With PET-MAD-S 1.6 (machine-learned potential), we obtain for Al6GaP6As (#160) a lowest zone-center optical phonon frequency (negative if imaginary) of 47.69 cm⁻¹.